At the DFT-r2SCAN level, ZnZr₅Sb₃ in #193 shows a phonon-limited resistivity at 300 K of 48.0 μΩ cm.
At the DFT-r2SCAN level, RhSmGe in #62 shows a phonon-limited resistivity at 300 K of 74.0 μΩ cm.
At the DFT-r2SCAN level, SrGa4 in I4/mmm shows a phonon-limited resistivity at 300 K of 19.0 μΩ cm.
According to DFT-r2SCAN, Pd₅Sr in #191 has a phonon-limited resistivity at 300 K of 21.0 μΩ cm.
According to DFT-r2SCAN, Al₂PrSi₂ in #164 has a phonon-limited resistivity at 300 K of 18.0 μΩ cm.
According to DFT-r2SCAN, SnGaRh₄Mg₂ in #123 has a phonon-limited resistivity at 300 K of 4.2 μΩ cm.
According to DFT-r2SCAN, AuCu3-type Pd₃La has a phonon-limited resistivity at 300 K of 7.9 μΩ cm.
At the DFT-r2SCAN level, DyCd2 in P6/mmm shows a phonon-limited resistivity at 300 K of 29.0 μΩ cm.
According to PBEsol + SOC, Li2AgPb in F-43m has a phonon-limited resistivity at 300 K of 16.0 μΩ cm.
At the DFT-r2SCAN level, MnP-type NiSi in Pnma shows a phonon-limited resistivity at 300 K of 9.3 μΩ cm. In experiments on NiSi (Pnma), the resistivity is 10.5 μΩ cm (298 K).
According to PBEsol + SOC, Sc2SbSe in Pmmn has a phonon-limited resistivity at 300 K of 28.0 μΩ cm.
According to PBEsol + SOC, InBi₄Se₇ in #164 has a phonon-limited resistivity at 300 K of 820.0 μΩ cm.
According to PBEsol + SOC, IrNb₃ in #223 has a phonon-limited resistivity at 300 K of 52.0 μΩ cm.
According to DFT-r2SCAN, IrNdSi₃ in #107 has a phonon-limited resistivity at 300 K of 28.0 μΩ cm.
At the DFT-r2SCAN level, Heusler GaNi₂Sc shows a phonon-limited resistivity at 300 K of 20.0 μΩ cm.
According to DFT-r2SCAN, Pd₂MgCa₂ in #71 has a phonon-limited resistivity at 300 K of 7.3 μΩ cm.
According to DFT-r2SCAN, Sc3MgCu2 in P4/mmm has a phonon-limited resistivity at 300 K of 39.0 μΩ cm.
At the DFT-r2SCAN level, D03 Mg₃Pr shows a phonon-limited resistivity at 300 K of 20.0 μΩ cm.
According to DFT-r2SCAN, AlTi₂C MAX phase in #194 has a phonon-limited resistivity at 300 K of 11.0 μΩ cm. Measurements on it find a resistivity of 36 μΩ cm (211 MAX phase, 300 K).
At the PBEsol + SOC level, W3Mo in Fm-3m shows a phonon-limited resistivity at 300 K of 6.6 μΩ cm.
At the DFT-r2SCAN level, Hf2S in P-3m1 shows a phonon-limited resistivity at 300 K of 23.0 μΩ cm.
At the DFT-r2SCAN level, IrNdGe in #62 shows a phonon-limited resistivity at 300 K of 56.0 μΩ cm.
At the DFT-r2SCAN level, spinel Rh₂CuSe₄ shows a phonon-limited resistivity at 300 K of 220.0 μΩ cm.
According to DFT-r2SCAN, η-Ti₃N₂ has a phonon-limited resistivity at 300 K of 42.0 μΩ cm.